Simulation summary

trigonal Ga8Mg7SiSe12S8 (P3m1) by HSE06+D3 → net magnetic moment μ 0.00 μB per atom
orthorhombic Cu2SiO3 (Pnma) by r2SCAN → net magnetic moment μ 0.00 μB per atom